Ba2AlNbO6 [Fm-3m], on the lattice of Ba2AlBiO6; DFT-r2SCAN; lowest optical-branch frequency at the BZ center (negative for an imaginary mode): 125.7 cm-1
cubic Cu4ZnZr [No. 216], fixed ZrAuCu4 cell; PET-OMat-S (machine-learned potential) (remark: without LO-TO splitting); maximum zone-center phonon frequency (no LO-TO splitting): 327 cm-1
YbMn2Sb2 [P-3m1]; MACE-MPA-0 (machine-learned potential) (remark: not the ground state); formation energy: -0.22 eV per atom
tetragonal Pd2YCa [No. 123]; DFT-PBEsol; bulk elastic modulus: 70 GPa
rhombohedral CaLiSeCl [No. 160]; DD-PBE0; computed min. direct gap: 5.155 eV
rhombohedral Bi2Pb3S6 [No. 166], fixed Pb3Bi2Se6 cell; DD-r2SCANH+SOC; computed band gap: 0.70 eV
hexagonal InSc4N2S [No. 187], fixed Sc4InC2S cell; v2-sregTM; density of states N(E) averaged over approximately EF ± 0.2 eV: 0.486 states/eV per atom
tetragonal InIrO4 [No. 109]; rev-vdW-DF2; density of states N(E) averaged over approximately EF ± 0.4 eV: 0.579 states/eV per atom
orthorhombic AuHgRbS2 [No. 67]; MVS; me*: 0.54 m0
tetragonal GaAgMg2Te4 [No. 121]; DFT-HSE06; a: 6.440 angstrom; lattice constant c: 12.48 angstrom; mass density: 4.727 g/cc; average nearest-neighbor distance ⟨dNN⟩: 2.699 angstrom; shortest Mg nearest-neighbour distance: 2.790 angstrom; largest Mg–ligand distance in the first coordination shell: 2.790 angstrom
tetragonal Cu2LuLaO2Te2 [No. 99]; DFT-HSE06; computed min. direct gap: 2.135 eV; harmonic mean of the directional hole effective masses: 0.385 m0; G_Hill: 26.62 GPa; Hill-averaged Young's modulus: 71.46 GPa; elastic modulus C11: 155.0 GPa; elastic modulus C12: 42.89 GPa
rhombohedral Ga2O3 [No. 160], (0001) in-plane biaxial strain of -1.5%; B1WC; computed min. direct gap: 3.681 eV [experiment: unstrained Ga2O3 (β, monoclinic, C2/m): smallest direct gap = 4.76 eV]